Calculated properties

compound  symmetry  functional  magnetic moment per atom [μB/atom]
Cs$_2$Ag$_2$PaSe$_4$  C2/m  r2SCAN+rVV10  0.00
Sc$_2$CrInC  P4/mmm  r2SCAN meta-GGA  0.00
MnN (manganese mononitride)  P$\bar{1}$  r2SCAN meta-GGA  0.00
BaCo$_2$Ge$_2$  Fddd  r2SCAN meta-GGA  0.00
Tl$_2$PuO$_2$Cl$_4$  C2/m  r2SCAN+U  0.22
Ag2NiPdO4  P2/m  r2SCAN+U  0.00
BaSrNp$_2$O$_6$  Cmmm  r2SCAN+U  0.00
MnV$_2$SbO$_8$  Cmmm  r2SCAN+U  0.50
MnFeCo2  Imm2  r2SCAN meta-GGA  2.46
YCo$_9$Si$_2$  I4$_1$/amd  r2SCAN meta-GGA  1.07
Zr$_2$CoPTe  P6$_3$/mmc  r2SCAN meta-GGA  0.00
K2Pu2Cl7  Cmmm  r2SCAN+U  1.00